Computed values

Formula, Space group, Case, Theory, Remark, Surface energy [J/m²]
In5Sb4Bi (100) surface, Imm2, 7.0 Å thick, AM05, doubtful: it includes the strain energy of another functional's geometry, 0.40
cobalt monoboride (CoB), Pnma, "(100) surface, 5.1 Å thick", MACE-MPA-0 (machine-learned potential), -, 2.49
Al3NPAs (11-20) surface, P3m1, 5.5 Å thick, WC, doubtful: it includes the strain energy of another functional's geometry, 0.65
L12 Fe3Ga, Pm-3m, "(111) surface, 6.2 Å film", PET-OMat-S (machine-learned potential), -, 1.84
Ti2N2O (010) surface, Cmc21, 12.1 Å thick, PBE, -, 1.31
Hf4TiN5, I4/mmm, "(110) surface, 6.7 Å film", PBEsol, -, 1.62
TaWN2, Imm2, "(100) surface, 4.4 Å film", PBEsol, doubtful: it includes the strain energy of another functional's geometry, 3.09
D019 MgCd3 (0001) surface, -, 5.0 Å thick, PBEsol, -, 0.56
titanium(III) nitride (TiN), -, "(001) surface, 10.5 Å thick", MEAM (force field), -, 1.77
iron gallium arsenide (Fe2GaAs), P21, "(100) surface, 4.5 Å thick", PET-OMat-S (machine-learned potential), -, 0.85
GST-124 (GeSb2Te4), R-3m, "(10-11) surface, 11.0 Å thick", r²SCAN, doubtful: it includes the strain energy of another functional's geometry, 0.20
B27 titanium monosilicide (010) surface, -, 5.5 Å thick, PET-OMat-S (machine-learned potential), -, 1.86
magnesium zinc oxide (MgZnO2), R-3m, "(10-10) surface, 4.4 Å thick", PBE, -, 1.71
nickel disilicide (NiSi2), Fm-3m, "(111) surface, 6.2 Å thick", PBE, doubtful: it includes the strain energy of another functional's geometry, 1.15
TiMnGa2, Pmmm, "(110) surface, 4.4 Å film", MACE-MPA-0 (machine-learned potential), -, 1.24
W-Mo compound W2Mo, Cmmm, "(010) surface, 9.5 Å thick", MACE-MPA-0 (machine-learned potential), -, 3.68